DFT results

Within rVV10, NbW2MoSe8 (P3m1) is found to have a DOS within ~0.4 eV of E<sub>F</sub> of 0.257 states/eV per atom, a G<sub>H</sub> of 29.34 GPa, a VRH-averaged elastic modulus E of 73.60 GPa, an elastic tensor component C<sub>11</sub> of 159.1 GPa, an elastic tensor component C<sub>12</sub> of 42.26 GPa and an elastic tensor component C<sub>13</sub> of 13.92 GPa.